Simulation summary

Crystal; Space group; Case; Functional; Remark; Result
Ga adatom on a free-standing 1H-MoSe2 monolayer containing a single top-layer Se vacancy; -; -; RPBE on r2SCAN+rVV10 geometries; the same calculation in r2SCAN+rVV10 missed its lab check; "E_ads at the most favorable site, referenced to the isolated atom, positive for binding 1.66 eV; energy of the transition state for crossing the sheet, with the free atom as zero 2.04 eV; energy at the most stable site relative to an adatom on the pristine sheet -1.08 eV; energy of the penetration transition state referenced to the adatom on the pristine sheet 2.62 eV"
isolated Pd atom on substrate-free 1T-PtS2 single layer with a cross-layer S vacancy pair on nearest-neighbour top and bottom sites; -; -; RPBE on r2SCAN+rVV10 geometries; "the same calculation in r2SCAN+rVV10 missed its lab check; the empty opening is metastable"; "E_ads at the most favorable site, referenced to the isolated atom, positive for binding 3.15 eV; energy of the transition state for crossing the sheet, with the free atom as zero -0.91 eV; energy at the most stable site relative to an adatom on the pristine sheet -1.45 eV; energy of the penetration transition state referenced to the adatom on the pristine sheet 0.79 eV"
Ru single atom on a free-standing 1H-WSe2 monolayer with a single O-for-Se substitution in the top Se layer; -; -; RPBE on r2SCAN+rVV10 geometries; "the same calculation in r2SCAN+rVV10 missed its lab check; a lower state that displaces an atom of the sheet isn't counted"; "E_ads at the most favorable site, referenced to the isolated atom, positive for binding 1.80 eV; energy at the most stable site relative to an adatom on the pristine sheet -0.20 eV"
isolated Rh adatom on free-standing 1H-phase monolayer MoS2 with one S vacancy in the top surface, strained biaxially by +2% (tensile); -; -; rev-vdW-DF2 on r2SCAN+rVV10 geometries; the same calculation in r2SCAN+rVV10 missed its lab check; "E_ads at the most favorable site, referenced to the isolated atom, positive for binding 5.15 eV; energy of the transition state for crossing the sheet, with the free atom as zero -1.57 eV; energy at the most stable site relative to an adatom on the pristine sheet -1.76 eV; energy of the penetration transition state referenced to the adatom on the pristine sheet 1.82 eV"
lone tin atom on a free-standing one-layer InSe membrane with one missing Se atom in the top face; -; -; r2SCAN+rVV10; this method missed its lab check; "E_ads at the most favorable site, referenced to the isolated atom, positive for binding 3.02 eV; energy of the transition state for crossing the sheet, with the free atom as zero -0.21 eV; formation energy at the most stable site, referenced to bulk Sn 0.37 eV; saddle-point energy for Sn permeation through the sheet, relative to bulk Sn 3.18 eV; energy at the most stable site relative to an adatom on the pristine sheet -1.79 eV; energy of the penetration transition state referenced to the adatom on the pristine sheet 1.02 eV"
one Ti atom on free-standing pristine monolayer GaSe; -; -; HSE06+rVV10 on r2SCAN+rVV10 geometries; "the same calculation in r2SCAN+rVV10 missed its lab check; a lower state that displaces an atom of the sheet isn't counted"; E_ads at the most favorable site, referenced to the isolated atom, positive for binding 2.31 eV
Cs adatom on a free-standing 1H-TaS2 monolayer containing a single top-layer S vacancy; -; -; r2SCAN+rVV10 on rev-vdW-DF2 geometries; "this method missed its lab check; noisy, as this method makes the sheet falsely magnetic; a site away from the opening is lower"; "E_ads at the most favorable site, referenced to the isolated atom, positive for binding 3.64 eV; energy at the most stable site relative to an adatom on the pristine sheet 0.08 eV"
Fe (single atom) / free-standing pristine 1L 1T-SnS2; -; -; rev-vdW-DF2 on r2SCAN+rVV10 geometries; the same calculation in r2SCAN+rVV10 missed its lab check; "E_ads at the most favorable site, referenced to the isolated atom, positive for binding 3.88 eV; energy of the transition state for crossing the sheet, with the free atom as zero -2.07 eV"
Hf adatom on free-standing 1H-WS2 monolayer with a W monovacancy; -; -; rev-vdW-DF2 on r2SCAN+rVV10 geometries; the same calculation in r2SCAN+rVV10 missed its lab check; "E_ads at the most favorable site, referenced to the isolated atom, positive for binding 13.38 eV; energy at the most stable site relative to an adatom on the pristine sheet -11.36 eV"
cubic copper; Fm-3m, #225; B-Cl pair (interstitial B and Cl on Cu's site), 3.97 Å pair in a 108-site cell, 1 host atom common to both first shells, B–Cu coordination number 6; PBEsol on rescaled r2SCAN geometries; "not checked against measurements; the lone B has another site of nearly the same energy"; binding energy (positive for attraction) 0.014 eV
Ag single atom on a free-standing 1H-MoS2 monolayer with a single O-for-S substitution in the top S layer; -; -; HSE06+rVV10 on r2SCAN+rVV10 geometries; the same calculation in r2SCAN+rVV10 missed its lab check; "E_ads at the most favorable site, referenced to the isolated atom, positive for binding 0.76 eV; energy of the transition state for crossing the sheet, with the free atom as zero 5.02 eV; energy at the most stable site relative to an adatom on the pristine sheet -0.04 eV; energy of the penetration transition state referenced to the adatom on the pristine sheet 5.74 eV"
cubic aluminum; Fm-3m, #225; Ru-N pair (Ru on Al's site and interstitial N), supercell of 108 sites, d_pair = 2.13 Å, no host neighbors in common, CN(N–Al) = 3; DFT (r2SCAN); not checked against measurements; binding energy (positive for attraction) -0.873 eV
Li adatom on free-standing 1H-MoTe2 monolayer with a Mo monovacancy; -; -; r2SCAN+rVV10; this method missed its lab check; "E_ads at the most favorable site, referenced to the isolated atom, positive for binding 3.21 eV; energy of the transition state for crossing the sheet, with the free atom as zero -2.00 eV; formation energy at the most stable site, referenced to bulk Li -1.59 eV; saddle-point energy for Li permeation through the sheet, relative to bulk Li -0.38 eV; energy at the most stable site relative to an adatom on the pristine sheet -1.72 eV; energy of the penetration transition state referenced to the adatom on the pristine sheet -0.51 eV"
lone K atom on a substrate-free h-BN monolayer having a single vacancy at an B site; -; -; rev-vdW-DF2 on r2SCAN+rVV10 geometries; the same calculation in r2SCAN+rVV10 missed its lab check; "E_ads at the most favorable site, referenced to the isolated atom, positive for binding 4.18 eV; energy of the transition state for crossing the sheet, with the free atom as zero 1.26 eV; energy at the most stable site relative to an adatom on the pristine sheet -3.96 eV; energy of the penetration transition state referenced to the adatom on the pristine sheet 1.47 eV"
Sb single atom on a free-standing 1H-MoS2 monolayer with a single O-for-S substitution in the top S layer; -; -; r2SCAN+rVV10; this method missed its lab check; "E_ads at the most favorable site, referenced to the isolated atom, positive for binding 0.39 eV; energy of the transition state for crossing the sheet, with the free atom as zero 5.89 eV; formation energy at the most stable site, referenced to bulk Sb 2.40 eV; saddle-point energy for Sb permeation through the sheet, relative to bulk Sb 8.68 eV; energy at the most stable site relative to an adatom on the pristine sheet -0.12 eV; energy of the penetration transition state referenced to the adatom on the pristine sheet 6.17 eV"
one Ru atom on free-standing monolayer 1H-MoSe2 with one Se vacancy in the upper face; -; -; HSE06+rVV10 on r2SCAN+rVV10 geometries; the same calculation in r2SCAN+rVV10 missed its lab check; "E_ads at the most favorable site, referenced to the isolated atom, positive for binding 4.75 eV; energy of the transition state for crossing the sheet, with the free atom as zero -1.43 eV; energy at the most stable site relative to an adatom on the pristine sheet -2.57 eV; energy of the penetration transition state referenced to the adatom on the pristine sheet 0.75 eV"
single Au adatom on a free-standing pristine hexagonal SiO2 bilayer; -; -; RPBE on r2SCAN+rVV10 geometries; the same calculation in r2SCAN+rVV10 missed its lab check; "E_ads at the most favorable site, referenced to the isolated atom, positive for binding -0.81 eV; energy of the transition state for crossing the sheet, with the free atom as zero 1.44 eV"
single Cs adatom on a free-standing h-BN monolayer containing a divacancy; -; -; rev-vdW-DF2 on r2SCAN+rVV10 geometries; the same calculation in r2SCAN+rVV10 missed its lab check; "E_ads at the most favorable site, referenced to the isolated atom, positive for binding 3.78 eV; energy of the transition state for crossing the sheet, with the free atom as zero 1.82 eV; energy at the most stable site relative to an adatom on the pristine sheet -3.48 eV; energy of the penetration transition state referenced to the adatom on the pristine sheet 2.12 eV"
Ga/1H-MoS2 free-standing monolayer with one S2 double vacancy, both S atoms of a column removed (one Ga atom); -; -; HSE06+rVV10 on r2SCAN+rVV10 geometries; the same calculation in r2SCAN+rVV10 missed its lab check; "E_ads at the most favorable site, referenced to the isolated atom, positive for binding 2.69 eV; energy of the transition state for crossing the sheet, with the free atom as zero 0.01 eV; energy at the most stable site relative to an adatom on the pristine sheet -1.19 eV; energy of the penetration transition state referenced to the adatom on the pristine sheet 1.52 eV"
one In atom on free-standing pristine monolayer 1T-HfSe2; -; -; RPBE on r2SCAN+rVV10 geometries; the same calculation in r2SCAN+rVV10 missed its lab check; E_ads at the most favorable site, referenced to the isolated atom, positive for binding 1.70 eV
Co (single atom) / free-standing pristine 1L 1T-PtS2; -; -; rev-vdW-DF2 on r2SCAN+rVV10 geometries; the same calculation in r2SCAN+rVV10 missed its lab check; "E_ads at the most favorable site, referenced to the isolated atom, positive for binding 3.13 eV; energy of the transition state for crossing the sheet, with the free atom as zero -0.89 eV"
single Hf atom on freestanding pristine monolayer 1H-NbS2; -; -; rev-vdW-DF2; the same calculation in r2SCAN+rVV10 missed its lab check; "E_ads at the most favorable site, referenced to the isolated atom, positive for binding 7.72 eV; energy of the transition state for crossing the sheet, with the free atom as zero -4.68 eV; formation energy at the most stable site, referenced to bulk Hf -1.24 eV; saddle-point energy for Hf permeation through the sheet, relative to bulk Hf 1.80 eV"
single Fe atom on freestanding 1H-WSe2 monolayer with two adjacent Se column vacancies (four Se atoms missing); -; -; RPBE on r2SCAN+rVV10 geometries; the same calculation in r2SCAN+rVV10 missed its lab check; "E_ads at the most favorable site, referenced to the isolated atom, positive for binding 3.34 eV; energy of the transition state for crossing the sheet, with the free atom as zero -2.36 eV; energy at the most stable site relative to an adatom on the pristine sheet -2.51 eV; energy of the penetration transition state referenced to the adatom on the pristine sheet -1.53 eV"
single V atom on freestanding 1H-WS2 monolayer with two adjacent S vacancies in the top S layer; -; -; RPBE on r2SCAN+rVV10 geometries; the same calculation in r2SCAN+rVV10 missed its lab check; "E_ads at the most favorable site, referenced to the isolated atom, positive for binding 3.62 eV; energy of the transition state for crossing the sheet, with the free atom as zero -0.33 eV; energy at the most stable site relative to an adatom on the pristine sheet -2.07 eV; energy of the penetration transition state referenced to the adatom on the pristine sheet 1.22 eV"